Calculated properties

revPBE run on ordered TiSi₀.₅Ge₀.₅ (space group C2/m), (001)-plane biaxial strain: -1% finished: density of states within about 0.2 eV of the Fermi level = 0.582 states/eV per atom
HSE06+D3(BJ) run on Cd5S3SeTe (space group Imm2), at 2 GPa finished: computed band gap = 1.43 eV
rev-vdW-DF2 run on MoVS₄ (space group P6̄m2), (0001)-plane biaxial strain: +1% finished: strain normal to the (0001) plane = -0.401 %
MS2 run on 2H-PbI₂ (space group P3̄m1), (0001)-plane biaxial strain: -2.4% finished: hole mass (harmonic mean over directions) = 0.629 m_e